formula; symmetry; theory; result; observed
CaGeTe2; P4/mmm; r²SCAN+rVV10; "density 5.20 g/cm³; cohesive energy 3.74 eV/atom"; -
rhombohedral Ba₂N; R3̄m; r²SCAN; "density 4.49 g/cm³; energy above competing phases -17 meV/atom; cohesive energy 3.54 eV/atom; states at Fermi level 0.59 per eV per atom"; -
MnCo3; Fm-3m; r²SCAN; "density 8.36 g/cm³; energy above competing phases 18 meV/atom; cohesive energy 4.45 eV/atom; states at Fermi level 0.65 per eV per atom"; -
Ag2ZnSiS4; Pc; r²SCAN; "density 4.36 g/cm³; energy above competing phases -16 meV/atom; cohesive energy 3.56 eV/atom"; density = 4.366 g/cm³ (monoclinic, calculated from X-ray cell)
orthorhombic Zn₂TiON₂; Cmc2₁; r²SCAN; "density 5.19 g/cm³; energy above competing phases 2 meV/atom; cohesive energy 4.59 eV/atom"; -
rock-salt CaPo; -; r²SCAN+rVV10; "density 6.02 g/cm³; energy above competing phases -429 meV/atom; cohesive energy 3.96 eV/atom"; density = 6.04 g/cm³ (halite type)
half-Heusler ZrNiSn; F4̄3m; r²SCAN; "density 7.80 g/cm³; energy above competing phases -205 meV/atom; cohesive energy 5.26 eV/atom"; density = 7.81 g/cm³ (MgAgAs type, X-ray density, X-ray powder diffraction)
rhombohedral ordered Mg₀.₈Hg₀.₂S; R3m; r²SCAN+rVV10; "density 3.30 g/cm³; energy above competing phases 60 meV/atom; cohesive energy 3.68 eV/atom"; -
orthorhombic Ac₃Mg₂Zn₉; Immm; r²SCAN+rVV10; "density 7.31 g/cm³; energy above competing phases 15 meV/atom; cohesive energy 2.44 eV/atom; states at Fermi level 0.55 per eV per atom"; -
tetragonal In₅Bi₃; I4/mcm; GGA-PBEsol; "density 8.94 g/cm³; energy above competing phases 28 meV/atom; states at Fermi level 0.51 per eV per atom"; -
orthorhombic Zn₂GeSiN₄; Pmn2₁; r²SCAN; "density 5.54 g/cm³; energy above competing phases 40 meV/atom; cohesive energy 4.44 eV/atom"; -
Y6MgNi2; Immm; r²SCAN; "density 4.81 g/cm³; energy above competing phases 15 meV/atom; cohesive energy 4.16 eV/atom; states at Fermi level 1.07 per eV per atom"; -
rhombohedral AlAsO₃; R3̄; r²SCAN; "density 3.81 g/cm³; energy above competing phases -2 meV/atom; cohesive energy 5.29 eV/atom"; -
trigonal CaMgZnP₂; P3m1; r²SCAN+rVV10; "density 3.18 g/cm³; energy above competing phases 3 meV/atom; cohesive energy 3.55 eV/atom"; -
hexagonal Nd₂Zn₆Ge₃; P6̄2m; r²SCAN; "density 7.32 g/cm³; energy above competing phases -17 meV/atom; states at Fermi level 0.12 per eV per atom"; -
ScRu2; P63/mmc; r²SCAN; "density 8.48 g/cm³; energy above competing phases -33 meV/atom; cohesive energy 5.94 eV/atom; states at Fermi level 1.01 per eV per atom"; -
tetragonal NiTiTeO₆; P4₂nm; r²SCAN+U; "density 5.67 g/cm³; energy above competing phases -28 meV/atom"; -
tetragonal CuAlSnSe₄; I4̄; r²SCAN+rVV10; "density 5.07 g/cm³; energy above competing phases 11 meV/atom; cohesive energy 3.76 eV/atom"; -
orthorhombic Hf₃Rh₄Si₄; Immm; r²SCAN; "density 10.43 g/cm³; energy above competing phases 26 meV/atom; cohesive energy 6.47 eV/atom; states at Fermi level 0.45 per eV per atom"; -
Rb2Zn3SiP4; C222; r²SCAN+rVV10; "density 3.91 g/cm³; energy above competing phases 14 meV/atom; cohesive energy 3.05 eV/atom"; -
triclinic V₂Si₂O₇; P1̄; r²SCAN+rVV10; "density 3.81 g/cm³; energy above competing phases 56 meV/atom; cohesive energy 6.43 eV/atom"; -
orthorhombic VMnGa₅; Cmmm; r²SCAN; "density 7.19 g/cm³; energy above competing phases 27 meV/atom; cohesive energy 3.37 eV/atom; states at Fermi level 0.25 per eV per atom"; -
orthorhombic Ag₂PbGeS₄; Ama2; r²SCAN; "density 5.68 g/cm³; energy above competing phases -1 meV/atom; cohesive energy 3.44 eV/atom"; -
cubic Cs₂TlMgBr₆; Fm3̄m; r²SCAN+rVV10; "density 4.72 g/cm³; cohesive energy 3.00 eV/atom; states at Fermi level 0.27 per eV per atom"; -